Calculated properties

formula & case & functional & remark & result \\
\hline
F/Si(110) at a coverage of one F on every top-layer Si atom & etch step (*Si)(*SiF)2SiF + H(g) → (*SiF)2SiHF + *Si• (H• breaking the Si-Si back bond), 1.25 nm² cell & r²SCAN+rVV10 & this method missed its lab check on barriers; no saddle was found; semilocal DFT tends to lower or remove radicals' barriers & activation energy relative to the start of the reaction path 0.00 eV \\
hydroxylated α-cristobalite SiO₂(101) with 4.9 single silanols per nm² & reaction O-HfI3* + H2S → O-HfI2(SH)* + HI (co-reactant's ligand exchange; following O-H* + HfI4 → O-HfI3* + HI; the grafted Hf is bonded to one O and one OH of the surface), 1.63 nm² cell & ωB97M-V//r²SCAN+rVV10 & r2SCAN+rVV10 missed its lab check on barriers & energy barrier measured from the adsorbed state 1.09 eV; transition state energy with respect to the isolated reactants 0.62 eV; reverse activation barrier measured from the adsorbed final state 0.43 eV; energetic span of the reaction path, desorption included (largest rise from any state to a later one) 1.09 eV \\
β-Si₃N₄(0001) with 6.0 × 10¹⁴ cm⁻² OH and 6.0 × 10¹⁴ cm⁻² NH & reaction N-H* + RuCp2 → N-Ru(C5H5)* + CpH (RuCp2 = bis(cyclopentadienyl)ruthenium), 1.50 nm² cell & optB88-vdW//r²SCAN+rVV10 & r2SCAN+rVV10 missed its lab check on barriers; a higher saddle may lie on the way; a lower path may exist; a structure isn't fully relaxed; the slab has a lower form & reaction barrier from the adsorbed state 2.62 eV; TS energy relative to separated reactants 1.86 eV \\
Si0.5Ge0.5(100)-(2×1), with one H on each dimer atom & reaction Si-H* + WF6 → Si-WF5* + HF (ligand exchange on a hydrogen-ended surface), 1.22 nm² cell & r²SCAN+rVV10 & not checked against measurements; a higher saddle may lie on the way; one random arrangement of the alloy & energy barrier measured from the adsorbed state 1.75 eV; transition state energy with respect to the isolated reactants 1.40 eV; reverse activation barrier measured from the adsorbed final state 0.59 eV; energetic span of the reaction path, desorption included (largest rise from any state to a later one) 1.75 eV \\
bare α-Al2O3(0001) & etch step *OH + *OH → *O + H2O(g) (H2O forming from OH and a neighbouring OH; once the site has reacted with 2 HF), 1.37 nm² cell & HSE06-D3(BJ)//r²SCAN+rVV10 & not checked against measurements; the initial surface may have a lower form & activation energy barrier 1.52 eV; reverse reaction barrier with the products still adsorbed 0.04 eV \\
clean Ge(001)-(2×1) apart from the reaction site & reaction H* + H* → H2(g) (recombinative desorption) at neighbouring atoms of two dimers in one row (Ge-H and Ge-H), 2.56 nm² cell & r²SCAN+rVV10 & this method missed its lab check on barriers & barrier height 1.53 eV; reverse activation barrier measured from the adsorbed final state 0.58 eV \\